LiCu2Be3 (P6/mmm)
functional: DFT (PBE)
net magnetization: 0.0 Bohr magnetons per atom

cubic zirconium antimonide ZrSb (P2$_1$3)
functional: DFT (r2SCAN)
calculated density: 7.75 g/cm³
E$_{compound}$ − E$_{competing}$ phases: 9 meV/atom
cohesive energy per atom: 4.92 eV/atom
D(E$_F$): 0.44 per eV per atom

Li2MgCd (Fm-3m)
functional: DFT (r2SCAN)
imaginary part of the interband dielectric function averaged over 800–2500 nm: 14.0
average 700–1350 nm optical absorption per particle volume for a small spherical nanoparticle in water: 3.7 μm² per μm³
average 400–700 nm optical absorption per particle volume for a small spherical nanoparticle in water: 15.5 μm² per μm³

cubic Y$_2$PtZn intermetallic (Fm$\bar{3}$m)
functional: r2SCAN, from the optical spectrum
intraband plasma frequency: 4.13 eV

cubic SrPo (Fm$\bar{3}$m)
functional: HSE06 with spin-orbit coupling
computed band gap: 1.4 eV

hexagonal RaGa$_2$ intermetallic (P6/mmm)
functional: DFT (r2SCAN)
ΔH$_f$: -0.5 eV/atom

rhombohedral barium calcium sulfide BaCaS$_2$ (R$\bar{3}$m)
functional: DFT (r2SCAN)
mean atomic volume: 28 Å³ per atom

monoclinic zirconium chloride ZrCl$_4$ (P2/c)
functional: HSE06+D3
computed band gap: 4.8 eV